transition state of the gas-phase reaction MoCp2 + SiF(OH)(OSiH3)2 → MoH(OSiF(OSiH3)2)Cp2, singlet path; second reactant: a molecular model of a silanol beside a fluoride; surface modeled: silica / ωB97X-D3(BJ) / imaginary-mode wavenumber (magnitude): 1227 1/cm / q_Hirshfeld (first reactant fragment): 0.19 e
the transition state of the gas-phase protolysis Cu(dmap)2 + HN(CH3)2 → Cu(N(CH3)2)(dmap) + Hdmap, doublet path; Hdmap: 1-dimethylamino-2-propanol, dmap: 1-dimethylamino-2-propoxide / ωB97X-D3(BJ) / imaginary-mode wavenumber (magnitude): 880 1/cm / q_Hirshfeld (first reactant fragment): 0.13 e / excess of spin-up over spin-down electrons on the first reactant's atoms: 0.91